DFT results

Crystal & System & Theory & Bader charge of Yb (average) [e] & Bader charge of Hf (average) [e] & Bader charge of Zr (average) [e] & Bader charge of O (average) [e] \\
\hline
P21/c Hf0.5Zr0.5O2 with 12.5% of the cations replaced by Yb, charge-balanced by O vacancies at 3.12% site concentration & cell and ions relaxed to zero stress, single Hf14Zr14Yb4O62 SQS cell & r2SCAN+rVV10 & 2.21 & 2.71 & 2.67 & -1.36 \\